Computed values

With r2SCAN+U, we obtain for In<sub>3</sub>FeNa<sub>4</sub>O<sub>8</sub> in R-3m a d<sub>NN</sub>(Fe–O) of 2.10 angstrom, a d<sub>NN</sub>(In–O) of 2.18 angstrom and a d<sub>NN</sub>(Na–O) of 2.40 angstrom. With r2SCAN, we obtain for ZnPd<sub>3</sub>Zr<sub>2</sub> in P4mm a d<sub>NN</sub>(Pd–Zn) of 2.75 angstrom and a d<sub>NN</sub>(Zr–Pd) of 2.75 angstrom.